DFT results

According to the study of adsorption in the RPA (on RPBE's orbitals and r2SCAN's structures), a (001)-oriented surface of CaC2-type barium dioxide (sites: 1) has a RPA adsorption energy of H2O of -0.42 eV.
At the r2SCAN+rVV10 level, LiAgMg2Pd(PO4)2(SO4) in C2/c shows a G-modulus of 51 GPa and a Young's modulus of 132 GPa.
At the r2SCAN level, CeZr2C2N in P4/nmm shows a G-modulus of 121 GPa and a Young's modulus of 298 GPa.
At the PBEsol level, Mo4RuPd3 in P4mm shows an E_f of 0.01 eV per atom.
At the r2SCAN level, a (13-1)-oriented surface of dialuminum triselenide (Al2Se3) in Cc shows a surface formation energy of 0.46 J m-2.
According to r2SCAN, W9As in P4/nmm has a density of 17.53 g/cm^3, a signed distance to the hull of all other phases (positive above) of 49 meV/atom, an E_coh of 7.43 eV per atom and a total density of states (TDOS) at E_F of 0.46 per eV per atom.
At the HSE06 level, MoPoTe in P63mc shows a calculated bandgap energy of 1.03 eV.
According to r2SCAN, Ac2O3 in P-3m1 has a density of 9.09 g/cm^3 and an E_coh of 6.71 eV per atom. Measurements on it find a density of 9.19 g/cm³ (printed as specific gravity).
According to r2SCAN+rVV10, Cs5BiTaO3 in Cmc21 has a volume per atom of 43.0 Å^3/atom.
According to r2SCAN+rVV10, Y2NF3 in I-42d has a magnetization M of 0.00 μ_B/atom.
According to r2SCAN+rVV10, CuGeAsTe in R3m has a K_0 of 66 GPa.
According to HSE06, TlBa6Lu2Ta3O18 in I4/m has a calculated bandgap energy of 4.18 eV.
At the the study of adsorption in HSE06+D4 (starting from r2SCAN+rVV10's structures) level, a (016)-oriented surface of Cd6ZnSb2Te4 in P21/c shows a HSE06+D4 adsorption energy of oxygen of 1.28 eV, a HSE06+D4 adsorption energy of sulfur of -0.38 eV and an E_ads(O) − E_ads(S) (HSE06+D4) of 1.66 eV.
At the r2SCAN level, CoNi8 in I4/mmm shows a volume per atom of 10.5 Å^3/atom.
According to r2SCAN, a (0001)-oriented surface of MgTi2N in P-3m1 (remark: on (0001), nearest to Mg) has a ΔE‡_diss from H2O(g) (r²SCAN) of 0.15 eV, a r2SCAN E_act for H2O_ads dissociation of 0.54 eV and an E_TS(H2O dissociation, r²SCAN) of 0.15 eV.
At the r2SCAN level, IrPd4In5 in Cmmm shows a G-modulus of 27 GPa and a Young's modulus of 75 GPa.
According to r2SCAN+rVV10, LaIr in Cmcm has a density of 11.64 g/cm^3, a signed distance to the hull of all other phases (positive above) of 47 meV/atom, an E_coh of 6.61 eV per atom and a total density of states (TDOS) at E_F of 0.20 per eV per atom.
At the r2SCAN level, Zr10ON10 in P1 shows a G-modulus of 147 GPa and a Young's modulus of 365 GPa.
At the HSEsol level, Li3I2Br in Cmc21 shows a calculated minimum vertical gap between the valence and conduction bands of 5.37 eV, a density of 3.37 g/cm^3 and a signed distance to the hull of all other phases (positive above) of 5 meV/atom.
According to r2SCAN, MgBe4Ga2Si2N8 in P2/c has an E_f of -1.04 eV per atom.
According to r2SCAN+rVV10, Al13SbP10S3 in P3 has an E_f of -0.76 eV per atom.
At the r2SCAN+rVV10 level, a (013)-oriented surface of K6Bi2O in Amm2 shows a surface formation energy of 0.31 J m-2.
At the r2SCAN level, Fe2Al3 in I4/mmm shows a spin polarization P of the electric current (P < 0 for minority spin) of 0.00 %, a lowest Drude plasma frequency in any crystal direction of 1.66 eV, a maximum plasma frequency over all directions of 3.44 eV, a ρ_0λ of 16.7 10⁻¹⁶ Ω m², a best-axis resistivity scaling figure of merit ρ_0 × λ of 12.7 10⁻¹⁶ Ω m² and a worst-axis ρλ product of 43.9 10⁻¹⁶ Ω m².
According to r2SCAN+U, ScTi15O32 in Amm2 has a volume per atom of 11.6 Å^3/atom.